r2SCAN+rVV10//rev-vdW-DF2 gives the reaction CCCC(C)O* → CCCCC* + O* on Al-terminated θ-CuAl2(001) (remark: the same calculation in rev-vdW-DF2 missed its lab check; the surface itself rearranges) an activation barrier from the adsorbed reactant of 0.76 eV.

optB88-vdW//rev-vdW-DF2 predicts that the reaction Mo((CH3)3CNH)(NH)* → Mo((CH3)3CNH)N* + H* on Mo/N-terminated β-Mo2N(001) (remark: the same calculation in rev-vdW-DF2 missed its lab check) has an activation barrier from the adsorbed reactant of 1.25 eV.

r²SCAN predicts that Re at a Σ17(530)[001] STGB of bcc Mo (Mo-site substitution, d = 1.9 Å from the GB plane, GB area per solute 0.87 nm²) (remark: this method missed its lab check) has a segregation energy from a substitutional site in bulk Mo (negative if bound) of -0.08 eV.

PBE0-D3(BJ)//ωB97X-D3(BJ) predicts that dissociative electron attachment to gas-phase GaHBr yielding GaBr⁻ + H (remark: not checked against measurements) has a thermochemical threshold energy at 0 K of 0.61 eV.

r2SCAN+rVV10 gives a surface Ta atom (bonded to 5 N, and to C of the adsorbate; 0.5 Å below the adsorbate-free surface's top heavy atom) beside reacted acetylacetone (enol) (split into C5H7O (on Ta) and OH (on Ta)) on clean (100) facet of the cubic polymorph of TaN (distorted structure) (0.65 nm⁻² coverage) (remark: the thin slab distorts; the surface is metastable, as it has a lower form; other products may be lower) a shortest bond length Ta-N of 2.23 Å, a longest bond length Ta-N of 2.42 Å and a bond length Ta-C (to the adsorbate) of 2.13 Å.

harmonic transition-state theory on optB88-vdW//rev-vdW-DF2 gives *CH$_2$CCCHCHC → *CHCCCHCHC + *H over Rh(211) (remark: the same calculation in rev-vdW-DF2 missed its lab check on barriers) a log10 of the forward rate constant in s⁻¹ (200 °C) of 6.9, a log10 of the forward rate constant in s⁻¹ (300 °C) of 8.0, a log10 of the forward rate constant in s⁻¹ (400 °C) of 8.8 and a log10 of the backward rate constant in s⁻¹ (300 °C, per site at unit coverages) of 5.8.

HSE06 on r2SCAN geometries gives an O atom (neighbours Zn at 1.91 Å (which has 3 O), Zn at 1.99 Å (4 O), Zn at 2.14 Å (5 O), In at 2.24 Å (4 O); 3.3 Å from the defect) at an O vacancy holding one H (charge 0; as H on metal; the missing O was bonded to 1 In and 2 Zn; nearest metals Zn at 1.8 Å, Zn at 2.0 Å, In at 2.1 Å, In at 3.2 Å and Zn at 3.3 Å) in amorphous In-Zn oxide (In:Zn = 1:2) (remark: not checked against measurements; a learned potential made the glass; it may ionize in a larger cell; this form is never the stable one in HSE06) an isotropic ¹⁷O hyperfine coupling of -105 MHz, a principal ¹⁷O hyperfine value (smallest in size) of -97.0 MHz, a principal ¹⁷O hyperfine value (middle in size) of -98.0 MHz and a principal ¹⁷O hyperfine value (largest in size) of -122 MHz.

RPBE + harmonic transition-state theory on rescaled r2SCAN geometries and vibrations gives migration of the C interstitial in NiAl [Pm-3m] (remark: not checked against measurements) a log10 of the diffusivity in m²/s (100 °C) of -11.6, a log10 of the diffusivity in m²/s (400 °C) of -9.5, a log10 of the diffusivity in m²/s (800 °C) of -8.4, an activation energy of diffusion (Arrhenius slope at 400 °C) of 0.37 eV and a log10 of the diffusion prefactor D0 in m²/s (400 °C) of -6.7.

r2SCAN+rVV10 predicts that an Ag atom adsorbed on free-standing graphene containing a divacancy with 4 O-for-C substitutions around its edge (remark: this method missed its lab check) has a binding energy (at its deepest site, against the free atom, positive if bound) of 0.30 eV, an energy relative to the free atom (at the transition state for passing through) of 1.51 eV, an energy relative to bulk Ag (at its deepest site) of 2.86 eV, an energy relative to bulk Ag (at the transition state for passing through) of 4.68 eV, an energy relative to an adatom on the pristine sheet (at its deepest site) of -0.03 eV and an energy relative to an adatom on the pristine sheet (at the transition state for passing through) of 1.79 eV.

CCSD(T)//ωB97X-D3(BJ) gives the process ScCl$_3$(AsH$_3$)(g) + e⁻ → ScCl$_2$(AsH$_3$)(g) + Cl⁺(g) + 2e⁻ (remark: not checked against measurements) a thermochemical threshold energy at 0 K of 18.41 eV.

optB88-vdW//r2SCAN+rVV10 gives the reaction MoF6 → MoF5* + F* at a full inhibitor layer of bis(dimethylamino)dimethylsilane (bound by SiMe2(NMe2)2 → SiC4H12N* + C2H6N*; 1.1 per nm²) on clean (100)-oriented TiN surface (lateral cell area: 1.78 nm²) (remark: not checked against measurements; from a constrained structure, not a true saddle; its electronic state is in doubt) a transition-state energy (relative to the separated reactants) of -3.96 eV, an activation barrier (from the adsorbed state) of 0.60 eV and a shift of the transition-state energy by the inhibitor (inhibited less uninhibited surface, each at its best site) of 0.00 eV.

B3LYP-D4/C-PCM with no outer waters predicts that aqueous [In(C2H3N3)2(H2O)4]³⁺ (octahedral, singlet, ligand bound by 2 ring N, protonated at ring N ×2; ligand, in any protonation state: 1,2,4-triazole) has a bond length from In to the ligand's ring N of 2.199 Å, a shortest bond length from In to water of 2.223 Å and a longest bond length from In to water of 2.240 Å.